Calculated properties

According to r²SCAN, DyCuSb2 (P4/nmm, No. 129) has a density of states within about 0.2 eV of the Fermi energy of 0.815 states/eV per atom, a spin polarization ratio near the Fermi energy of -65.78 % and a largest atomic spin magnetic moment of 4.583 μB.
At the r²SCAN level, Cs2AgCuBr3Cl3 (Fmm2) shows a D_calc of 4.366 g/cm³, a mean distance to the closest neighbouring atom of 2.618 angstrom, a cell parameter a of 10.38 angstrom, a lattice parameter b of 10.97 angstrom, a unit-cell edge length c of 10.47 angstrom and a mean shortest distance from Br to any other atom of 2.391 angstrom.
At the optB88-vdW level, Ba2CuSn3 (Fmmm) shows a density of states within about 0.4 eV of the Fermi energy of 0.371 states/eV per atom.
According to PBEsol+DMFT, a neutral Ga-on-Mn antisite in MnFeGa2 (P4/mmm) (32-atom cell) has a largest long-lived d-shell local moment in the paramagnetic state of 3.039 μB and a largest instantaneous d-shell moment m_inst of 3.300 μB.
According to r2SCAN+D3(BJ), an atomically thin sheet of CoAsO4 (C2/m, No. 12) (4-layer slab) has a cleavage energy of 0.4 J/m².
According to GGA-PBEsol, ScZrGa4(010) (Imm2, No. 44) (t_film = 6.6 Å) has a specific surface energy of 1.7 J/m².
At the r²SCAN level, Ti (Fm-3m) shows a density of states within about 0.4 eV of the Fermi energy of 1.556 states/eV per atom.
At the HSE06+D3(BJ) level, MoW3Te8 (Pm) shows a calculated electronic band gap of 0.0 eV.
According to GGA-PBEsol, Au2GaSb(110) (I-42d, No. 122) (t_film = 6.4 Å) (remark: doubtful: the cell's symmetry or starting geometry may have kept it from a lower structure) has a work function Φ of 4.7 eV.
At the optB88-vdW level, Y2PdGa7 (P4mm, No. 99) shows a density of states within about 0.4 eV of the Fermi energy of 0.302 states/eV per atom.
At the optB88-vdW level, In at the Ge position (5-fold site) in Ba2MgAu4Ge3 (C222, No. 21) (sublattice concentration 1/9) shows a density of states within about 0.4 eV of the Fermi energy of 0.450 states/eV per atom.
According to r2SCAN+D3(BJ), As at the S position (site 2 of 2) in ordered HfS0.8Se1.2 (P-1, No. 2) (sublattice concentration 1/8) has an energy of substitution of 2.9 eV.